Simulation summary

pristine TiN(100), reaction Ru(PhEt)(Et-chd) → Ru(PhEt)* + Et-chd* (Ru(PhEt)(Et-chd) = (1-ethyl-1,4-cyclohexadiene)(ethylbenzene)ruthenium) at a full inhibitor layer of butanal (bound by butanal → C4H7O* + ½ H2; 5.6 per nm²), 1.78 nm² supercell, gas pressure 10 Pa by transition-state theory on r2SCAN+rVV10 (remark: not checked against measurements; from a constrained structure, not a true saddle; its electronic state is in doubt; with estimated vibrations) → log10 of the prefactor of the reaction from the adsorbed state in s⁻¹ (250 °C) 13.9, log10 of the rate constant of the reaction from the adsorbed state in s⁻¹ (250 °C) -40.5
amorphous Si3N4 with 4.3 NH2 and 4.3 NH per nm², RuO4 adsorbed on a full inhibitor layer of octylphosphonic acid (bound by OctPO3H2 + NH2* → PC8H18O3* + NH3; 4.3 per nm²), 1.16 nm² cell by HSE06-D3(BJ)//r2SCAN+rVV10 (remark: not checked against measurements; one patch of a glass that a learned potential made; the slab has a lower form) → molecular adsorption energy (negative if bound) -0.39 eV